Computed values

RPBE run on S diffusion along the coincidence interface of Cu(111) with Ta-terminated trigonal Ta2N(0001), 13:9 supercell match, relative rotation 13.9°, with the strain (-1.2% and -1.2%) applied to Ta2N (remark: the same calculation in r2SCAN missed its lab check; an idealized interface) finished: energy of the substitutional S above the most stable state of S there = 0.03 eV, energy of the pair of substitutional S and a vacancy on Cu sites above the most stable state of S there = 0.00 eV